Simulation summary

Crystal; Case; Method; Remark; Arrhenius Ea for molecular desorption at 250 °C [eV]; log10 of the prefactor of molecular desorption in s⁻¹ at 250 °C; Base-10 logarithm of the rate constant for desorption of the intact molecule in s⁻¹ at 150 °C; Base-10 logarithm of the rate constant for desorption of the intact molecule in s⁻¹ at 250 °C
bare Pt(111) surface; "tetrakis(dimethylamido)hafnium adsorbed on a full inhibitor layer of butanethiol (bound by BuSH → C4H9S* + ½ H2; 5.4 per nm²), less one molecule per cell,, A = 1.67 nm² per cell"; transition-state theory on r²SCAN+rVV10; "not checked against measurements; with estimated vibrations"; 0.64; 19.1; 11.4; 12.9